According to rVV10, CdSn2I3Br3 (No. 8) (remark: doubtful: the cell and its end members may not have kept one structure) has an energy of mixing from CdSn2I6 and CdSn2Br6 in the C2/m structure of 12.26 meV/atom.